r2SCAN molecular dynamics predicts that the recoil ejection of Cl from the surface of non-crystalline SiO<sub>2</sub> with free OH, rearranged, then with added HCl at an areal density of 0.7 nm⁻² (kick along the outward normal to the Cl atom, which has 1 Cl-Si bond to the surface and lies 0.33 Å below the highest atom, 1.45 nm² cell at 0 K) (remark: not checked against measurements; a learned potential made the glass) has an outward kinetic energy left to the Cl once it has escaped (estimated after a recoil of 6.906 eV) of 0.35 eV and an outward kinetic energy left to the Cl once it has escaped (estimated after a recoil of 7.35 eV) of 0.84 eV. r2SCAN+rVV10 predicts that a top In atom (originally bonded to 6 F) carrying 1 en (en = ethylenediamine) on InF<sub>3</sub>(01-12) slab (1.17 nm² cell) has a Bader charge of the In atom of 2.15 e, a total Bader charge of the ligands of 0.36 e, an outward displacement of the In atom of -0.01 Å, a length of the In atom's shortest bond to the surface of 2.04 Å and a number of the In atom's remaining bonds to the surface of 5. optB88-vdW//rev-vdW-DF2 predicts that the reaction H2* → 2 H* on Mo(321) precovered with 2.4 acac per nm² (1.67 nm² cell, acac: acetylacetonate) (remark: not checked against measurements; it may split as it lands) has a reaction energy (each species adsorbed separately) of -1.13 eV. HISS predicts that H_i near the SiO<sub>2</sub>/Si-strained Si<sub>0.5</sub>Ge<sub>0.5</sub>(001) interface (0.9 Å into the amorphous SiO2 from interface 2, bonded to 1 O at charge +1, bonded to 1 Si at charge -1) (remark: one site in one model; shallow levels aren't counted; its rebonding leaves an atom further out short of a bond) has a stable charge with the Fermi level at the VBM of Si0.5Ge0.5 of 1 e and a stable charge with the Fermi level at the CBM of Si0.5Ge0.5 of -1 e. r²SCAN gives In<sub>i</sub> migration in IrO<sub>2</sub> [P4<sub>2</sub>/mnm] (remark: not checked against measurements; a structure wasn't relaxed in its final electronic state) a solution energy at the highest saddle (against bulk In) of 4.14 eV. PBEsol on HSE06 geometries gives a substitutional Ga impurity at the Al site adjacent to a substitutional C impurity at the O site in α-Al<sub>2</sub>O<sub>3</sub> (charge -1, spin 1/2, about C1 symmetry, nucleus: Al with 5 O at 1.87 to 2.08 Å and 1 C at 1.97 Å, 1.97 Å from the atom with the most spin) a quadrupole coupling eQVzz/h of ²⁷Al of -9.93 MHz and a net spin on the atom (in its Voronoi cell) of 0.039 electrons. r²SCAN predicts that an O atom (bonded to 3 In; 1.79 Å from the defect) at interstitial H (charge -1; as a hydroxyl; nearest metals In at 2.5 Å, In at 2.6 Å, In at 2.8 Å, In at 3.0 Å and In at 3.3 Å) in amorphous In-Ga oxide (In:Ga = 3:1) (remark: such values missed their lab check; a learned potential made the glass; it may ionize in a larger cell; metals trap two of the electrons, and in HSE06 such forms are almost never as stable as charge +1; the sign means little, as η is near 1) has a quadrupole coupling C_Q of ¹⁷O of -3.37 MHz and a field-gradient asymmetry η of 0.97. r²SCAN gives an O atom (bonded to 3 In and 1 Zn; 2.75 Å from the defect) at interstitial H (charge +1; as a hydroxyl; nearest metals Zn at 2.2 Å, Zn at 2.5 Å, In at 2.7 Å, In at 2.8 Å and Zn at 2.8 Å) in amorphous In-Zn-O with In:Zn = 1:3 (remark: such values missed their lab check; a learned potential made the glass) a quadrupole coupling C_Q of ¹⁷O of 2.11 MHz and a field-gradient asymmetry η of 0.83. DD-r2SCAN + one-dimensional multiphonon theory with HSE06 coupling predicts that the F interstitial adjacent to a substitutional Hf impurity at the In site in InGaZnO<sub>4</sub> [P2/m] (with its cations ordered, on the In site with 6 O neighbours at a mean 2.19 Å, net spin 1 μB at charge +1 and 0 μB at charge 0, in a metastable form at charge +1) (remark: one vibration describes it poorly; from an extrapolated curve; such values missed their lab check badly, and real capture can be far faster) has a direct multiphonon capture cross-section at 300 K (hole capture at charge 0) of 8.9e-15 cm². LAK on r2SCAN geometries predicts that a Ga atom (bonded to 4 O; to 5 O without the defect; 2.37 Å from the defect) at an O vacancy (charge 0; the missing O was bonded to 3 Ga; nearest metals Ga at 1.5 Å, Ga at 1.8 Å, Ga at 2.4 Å, Ga at 2.9 Å and In at 3.6 Å) in amorphous In-Ga-O with In:Ga = 1:5 (remark: such values missed their lab check; a learned potential made the glass) has a quadrupole coupling C_Q of ⁷¹Ga of 18.2 MHz. r²SCAN predicts that an O atom (bonded to 1 Ga and 3 Zn; 3.10 Å from the defect) at an O vacancy holding one H (charge +1; as H on metal; the missing O was bonded to 1 Ga and 3 Zn; nearest metals Ga at 1.9 Å, Zn at 2.0 Å, Zn at 2.5 Å, Zn at 2.6 Å and Zn at 3.5 Å) in amorphous Ga-Zn-O with Ga:Zn = 1:2 (remark: not checked against measurements; a learned potential made the glass; without the cell's charged background, about 0.2 eV higher per unit of positive charge; with the core hole its sign may differ) has an initial-state O 1s binding-energy shift (relative to its element's mean in the defect-free film) of 0.26 eV and an initial-state O 1s binding-energy shift (relative to the same atom without the defect) of 0.00 eV. r2SCAN on r2SCAN+rVV10 geometries predicts that one N2 molecule in amorphous Hf<sub>2</sub>Si<sub>2</sub>O<sub>5</sub>N<sub>2</sub> network (at one cell's lowest site, centred 2.39 Å from the nearest atom of the undisturbed glass, closest contact N to Hf 2.45 Å) (remark: not checked against measurements; a learned potential made the glass) has a solution energy (from the free gas, negative if bound) of 0.33 eV.